Computed values

revPBE run on Al3As2P (Imm2, No. 44), +2% uniaxial strain along [100], other dimensions held finished: ΔE vs. the undeformed cell = 3.635 meV atom⁻¹, uniaxial stress (tension positive) = 2.536 GPa
r²SCAN run on Se4SnZr, atomically thin sheet, -0.75% biaxial strain in its plane finished: ΔE vs. the undeformed cell = 1.277 meV atom⁻¹, average in-plane stress σ2D (+ tensile, − compressive) = -0.605 N/m
GGA-PBE run on Nb3Sb (Pm-3n), +2% uniaxial strain along [110], other dimensions held finished: ΔE vs. the undeformed cell = 5.986 meV atom⁻¹, uniaxial stress (tension positive) = 5.253 GPa
MACE-MPA-0 (machine-learned potential) run on HfO6Sr2Ti (I4/m, No. 87), +1.5% biaxial strain in the (001) plane finished: ΔE vs. the undeformed cell = 5.202 meV atom⁻¹, average in-plane normal stress (+ tensile, − compressive) = 4.166 GPa
PET-MAD-S 1.6 (machine-learned potential) run on CoNiCuAl3 (Amm2), +3% shear strain between [100] and [001] finished: ΔE vs. the undeformed cell = 4.314 meV atom⁻¹, τ = 3.850 GPa
PET-OMat-S (machine-learned potential) run on ZrSSe, sheet, +3% biaxial strain in its plane finished: ΔE vs. the undeformed cell = 17.03 meV atom⁻¹, average in-plane stress σ2D (+ tensile, − compressive) = 2.133 N/m
CHGNet 0.3.0 (machine-learned potential) run on AsIn2P (Cm, No. 8), -0.8% biaxial strain in the (001) plane finished: ΔE vs. the undeformed cell = 0.353 meV atom⁻¹, average in-plane normal stress (+ tensile, − compressive) = -0.226 GPa
PET-OMat-S+D3(BJ) (machine-learned potential) run on Ba3Nb2O9Sr (P6_3/mmc, No. 194), -1.5% biaxial strain in the (0001) plane finished: ΔE vs. the undeformed cell = 4.140 meV atom⁻¹, average in-plane normal stress (+ tensile, − compressive) = -2.689 GPa
MACE-MPA-0 (machine-learned potential) run on CeRhIn5 (P4/mmm), -3.6% biaxial strain in the (001) plane, other dimensions held finished: ΔE vs. the undeformed cell = 36.01 meV atom⁻¹, average in-plane normal stress (+ tensile, − compressive) = -7.468 GPa
MACE-MPA-0 (machine-learned potential) run on Fe2NiPt (P4mm, No. 99), +3% uniaxial strain along [001], other dimensions held finished: ΔE vs. the undeformed cell = 11.46 meV atom⁻¹, uniaxial stress (tension positive) = 8.953 GPa
LDA run on Ga4SSe2Te (P3m1, No. 156), -1.5% biaxial strain in the (0001) plane finished: ΔE vs. the undeformed cell = 3.924 meV atom⁻¹, average in-plane normal stress (+ tensile, − compressive) = -1.772 GPa
SevenNet-0+D3(BJ) (machine-learned potential) run on AlAsInP (P3m1, No. 156), +0.5% biaxial strain in the (0001) plane finished: ΔE vs. the undeformed cell = 0.456 meV atom⁻¹, average in-plane normal stress (+ tensile, − compressive) = 0.607 GPa
SevenNet-0 (machine-learned potential) run on Cu2InO4Sc (C2/m, No. 12), +3.6% biaxial strain in the (100) plane, other dimensions held finished: ΔE vs. the undeformed cell = 25.53 meV atom⁻¹, average in-plane normal stress (+ tensile, − compressive) = 7.696 GPa
PBE+D3(BJ) run on AgLiSe (P4/nmm, No. 129), +1% biaxial strain in the (001) plane finished: ΔE vs. the undeformed cell = 1.229 meV atom⁻¹, average in-plane normal stress (+ tensile, − compressive) = 0.898 GPa
optB88-vdW run on GaInS2 (P-6m2, No. 187), +1.5% biaxial strain in the (0001) plane finished: ΔE vs. the undeformed cell = 3.683 meV atom⁻¹, average in-plane normal stress (+ tensile, − compressive) = 1.410 GPa
PBE+D3(BJ) run on γ-GaSe (R3m), +3% biaxial strain in the (0001) plane finished: ΔE vs. the undeformed cell = 13.47 meV atom⁻¹, average in-plane normal stress (+ tensile, − compressive) = 2.909 GPa
MACE-MPA-0+D3(BJ) (machine-learned potential) run on Hg3MgS6Zn2 (P3m1, No. 156), -1.5% uniaxial strain along [0001] finished: ΔE vs. the undeformed cell = 1.207 meV atom⁻¹, uniaxial stress (tension positive) = -1.119 GPa
GGA-PBE run on Bi2Te3 (dibismuth tritelluride), atomically thin sheet, +1% biaxial strain in its plane finished: ΔE vs. the undeformed cell = 1.280 meV atom⁻¹, average in-plane stress σ2D (+ tensile, − compressive) = 0.651 N/m
PET-OMat-S (machine-learned potential) run on Sc2AsPO8 (I-4m2), -1.5% biaxial strain in the (001) plane finished: ΔE vs. the undeformed cell = 3.724 meV atom⁻¹, average in-plane normal stress (+ tensile, − compressive) = -3.598 GPa
rigid-ion Morse (force field) run on O6Si2Sn (C2/c, No. 15), +1% biaxial strain in the (100) plane finished: ΔE vs. the undeformed cell = 2.065 meV atom⁻¹, average in-plane normal stress (+ tensile, − compressive) = 2.691 GPa
GGA-PBE run on As2Pt2Sr (P4/nmm, No. 129), -0.75% uniaxial strain along [100] finished: ΔE vs. the undeformed cell = 0.253 meV atom⁻¹, uniaxial stress (tension positive) = -0.465 GPa
PET-OMat-S (machine-learned potential) run on Cd2SeTe (P3m1, No. 156), +1.5% biaxial strain in the (0001) plane finished: ΔE vs. the undeformed cell = 3.130 meV atom⁻¹, average in-plane normal stress (+ tensile, − compressive) = 0.991 GPa
GGA-PBE run on Sc4InN5 (I4/mmm), +1.5% biaxial strain in the (001) plane, other dimensions held (remark: doubtful) finished: ΔE vs. the undeformed cell = 6.961 meV atom⁻¹
BKS (force field) run on orthorhombic tridymite (silicon(IV) oxide) (C222_1, No. 20), +1% biaxial strain in the (100) plane finished: ΔE vs. the undeformed cell = 0.808 meV atom⁻¹, average in-plane normal stress (+ tensile, − compressive) = 0.845 GPa
PET-OMAD-S (machine-learned potential) run on GeN8Si2Sn3 (Imm2, No. 44), -1.6% biaxial strain in the (010) plane finished: ΔE vs. the undeformed cell = 9.080 meV atom⁻¹, average in-plane normal stress (+ tensile, − compressive) = -8.127 GPa
PET-OMAD-S (machine-learned potential) run on Cd6Se5Te (R3, No. 146), +3% uniaxial strain along [0001], other dimensions held finished: ΔE vs. the undeformed cell = 6.266 meV atom⁻¹, uniaxial stress (tension positive) = 2.266 GPa
PET-OMat-S (machine-learned potential) run on Co3LiNa2O6 (C2/m, No. 12), -1.5% biaxial strain in the (001) plane finished: ΔE vs. the undeformed cell = 3.163 meV atom⁻¹, average in-plane normal stress (+ tensile, − compressive) = -3.733 GPa
GGA-PBE run on tetragonal strontium titanium trioxide (I4/mcm, No. 140), -2% biaxial strain in the (001) plane finished: ΔE vs. the undeformed cell = 10.01 meV atom⁻¹, average in-plane normal stress (+ tensile, − compressive) = -6.421 GPa
PET-OMat-S (machine-learned potential) run on HgS (mercury(II) sulfide) (P6_3mc, No. 186), +2.25% shear strain between [11-20] and [1-100] finished: ΔE vs. the undeformed cell = 0.633 meV atom⁻¹, τ = 0.346 GPa
GFN1-xTB (tight binding) run on SSeW, atomically thin sheet, +1% biaxial strain in its plane finished: ΔE vs. the undeformed cell = 2.420 meV atom⁻¹, average in-plane stress σ2D (+ tensile, − compressive) = 1.249 N/m
GGA-PBEsol run on Al2AsIn2N3 (Cm, No. 8), -2.4% uniaxial strain along [010] finished: ΔE vs. the undeformed cell = 3.655 meV atom⁻¹, uniaxial stress (tension positive) = -3.075 GPa
GGA-PBE run on CdNSbSi (P3m1, No. 156), +1.5% uniaxial strain along [1-100], other dimensions held finished: ΔE vs. the undeformed cell = 1.648 meV atom⁻¹, uniaxial stress (tension positive) = 1.682 GPa